Computed values

Task: estimate the r²SCAN result for Ru3Al2B2 (Cmmm, #65).
Answer: modulus of elasticity in shear 116 GPa, Young's modulus E 302 GPa, ν 0.30, D_calc 8.08 g/cm^3, bulk modulus under hydrostatic loading 252 GPa and universal anisotropic index 0.29

Task: estimate the r²SCAN result for Ti3AgC (Cmcm, #63).
Answer: average Bader volume per Ti atom 11.4 Å3, average Bader volume per Ag atom 25.5 Å3 and average Bader volume per C atom 14.0 Å3

Task: estimate the r2SCAN+U result for Sr4Bi4Mn2Nb4O23 (C2/m, #12).
Answer: effective electron mass at 10° to the [10−1] direction 0.34 m_e and effective electron mass at 10° to the [101] direction 0.37 m_e

Q: What does r²SCAN give for LaPt2CuGa2 (Cmmm, #65)?
A: The ΔE_f is -0.81 eV per atom.

Task: estimate the r2SCAN+U result for CaScCr2O8 (I-4m2, #119).
Answer: magnetization M 0.08 μB per atom

Q: What does r2SCAN+rVV10 give for C16H17F3N2O2 (P-1, #2)?
A: The theoretical VBM–CBM gap is 2.53 eV.

Task: estimate the r2SCAN+U result for vanadium(IV) oxide(B) (C2/m, #12).
Answer: resistivity × MFP, worst axis 846 ×10⁻¹⁶ Ω m² and current spin polarization 100 %

Q: What does r2SCAN+rVV10 give for C6H16In2N2Se5 (C2/c)?
A: The effective mass of electrons is 0.97 m_e.

Task: estimate the r2SCAN+rVV10 result for Y2GeSe (R-3m).
Answer: mean imaginary part of the interband dielectric function from 800 to 2500 nm 13

Q: What does r²SCAN give for CuCmS2 (P21/c, #14)?
A: The splitting between the top valence band and the next same-spin band is 0.00 eV.

Task: estimate the r²SCAN result for SrMgSi2 (Pnma).
Answer: Si–Si nearest-neighbor distance 2.42 Å, nearest-neighbour Mg–Si distance 2.71 Å and nearest-neighbour Sr–Si distance 3.22 Å

Task: estimate the r2SCAN+rVV10 result for C5H4AgF3N2O3S (C2/c, #15).
Answer: modulus of elasticity in shear 6.6 GPa, Young's modulus E 17.2 GPa, ν 0.31, D_calc 2.57 g/cm^3, bulk modulus under hydrostatic loading 14.1 GPa and universal anisotropic index 1.1

Q: What does r²SCAN give for V12MnSi3 (Pmmm)?
A: The ΔE_f is -0.40 eV per atom.

Q: What does r²SCAN give for ordered HfAs0.75P0.25 (P-3m1, #164)?
A: The spectral position of the reflectivity minimum is 410 nm and the reflectance at the dip minimum is 37 %.

Task: estimate the r²SCAN result for Hf2Rh4Pt2B (I4/mmm, #139).
Answer: reflectance at a wavelength of 450 nm 53 %, reflectance at a wavelength of 550 nm 49 %, reflectance at a wavelength of 633 nm 51 % and reflectance at a wavelength of 650 nm 52 %

Task: estimate the HSE06 result for Cs4Fe2O5 (C2/c, #15).
Answer: theoretical VBM–CBM gap 3.89 eV

Q: What does r2SCAN+rVV10 give for Tl3Cr2ZrSe6 (C2/m)?
A: The mean atomic volume is 24.3 Å3/atom.

Q: What does r2SCAN+U+rVV10 give for Rb2CrI4 (I4/mmm, #139)?
A: The magnetization M is 0.57 μB per atom.

Task: estimate the r²SCAN result for MgHfIr2 (P4/mmm, #123).
Answer: interband ε_2 at 3 eV 9.4 and interband ε_2 at 5 eV 13

Task: estimate the r²SCAN result for FeGeS (P21/c, #14).
Answer: mean atomic volume 14.0 Å3/atom

Q: What does r²SCAN give for barium superoxide (C2, #5)?
A: The Ba 5p orbital occupancy per atom is 6.0, the centroid of the occupied Ba 5p PDOS (E_VBM = 0) is -11.93 eV, the O 2p orbital occupancy per atom is 4.2 and the centroid of the occupied O 2p PDOS (E_VBM = 0) is -4.44 eV.

Task: estimate the r2SCAN+rVV10 result for CsZnPuSe3 (Cmcm, #63).
Answer: centroid of the occupied Pu 5f PDOS (E_VBM = 0) -0.71 eV, Se 4p orbital occupancy per atom 4.8 and centroid of the occupied Se 4p PDOS (E_VBM = 0) -2.71 eV

Q: What does r2SCAN+rVV10 give for CeCdBr6 (C2/m, #12)?
A: The average Bader volume per Ce atom is 18.7 Å3, the average Bader volume per Cd atom is 16.9 Å3 and the average Bader volume per Br atom is 37.0 Å3.

Q: What does r²SCAN give for Sc6Sn2P (P-62m)?
A: The real part ε_1 of the complex permittivity for 633 nm light is 2.5 and the ε″(633 nm) is 17.